Task: estimate the DFT (r2SCAN) result for triclinic Ag23Au(BO4)(AsO4)7 [P1].
Answer: density 6.85 g cm⁻³, E_compound − E_competing phases 31 meV atom⁻¹ and E_coh 3.67 eV atom⁻¹

Task: estimate the DFT (r2SCAN) result for tetragonal TaNb(2 2 1) surface [P4_2/mmc].
Answer: work function φ 3.8 eV

Task: estimate the DFT (r2SCAN) result for monoclinic OsIrSiP7(1 4 -1) surface [P2_1] (remark: may be polar).
Answer: surface energy σ 1.4 J/m^2

Q: What does DFT (r2SCAN) give for orthorhombic Ba4ZnO [Cmcm]?
A: The E_f is -1.0 eV atom⁻¹.

Q: What does DFT (r2SCAN) give for orthorhombic MgBeS2(1 2 0) surface [Pna2_1]?
A: The surface energy σ is 0.6 J/m^2.

Q: What does r²SCAN+D4 give for monoclinic BiHgO2Cl [C2/m]?
A: The shear modulus of elasticity is 14 GPa and the Young's modulus E is 39 GPa.

Task: estimate the DFT (r2SCAN) result for orthorhombic Ge3TeSe2 [Pnma].
Answer: shear modulus of elasticity 13 GPa and Young's modulus E 32 GPa

Q: What does DFT (r2SCAN) give for the (1 1 -1) facet of monoclinic hafnium titanate (HfTiO4) [P2/c] (remark: with the H2O split)?
A: The adsorption energy for H2O bound to a cationic metal or metalloid centre is -1.59 eV and the E_ads(H2O) − E_ads(NH3) on a metal or metalloid ion is -0.06 eV.

Q: What does DFT (r2SCAN) give for tetragonal Ca6NiAu5 [P4/mmm]?
A: The magnetization M is 0.0 μ_B/atom.

Q: What does DFT (PBEsol) give for L12 hafnium trialuminide(1 1 1) surface?
A: The surface energy σ is 1.2 J/m^2.

Q: What does DFT (r2SCAN) give for monoclinic K2ZnNiO4 [P2/c]?
A: The magnetization M is 0.0 μ_B/atom.

Task: estimate the DFT (r2SCAN) result for tetragonal Co2Ni5Al [P4/mmm].
Answer: maximum local magnetic moment 2.09 Bohr magnetons, magnetization 0.86 T, Fermi-level spin polarization magnitude 67 % and min(E_non-FM) − EFM 16 meV per magnetic atom